DFT results

crystal & space group & method & volume [Å³ per atom] \\
\hline
MgSi5 & P21/m & r²SCAN & 19.4 \\
Cs2NbCrAs4 & Ccce & r²SCAN & 32.7 \\
Zn3CoTaN4 & Pm & r²SCAN & 14.4 \\
La2Fe3Sn5 & I-42m & r²SCAN & 22.6 \\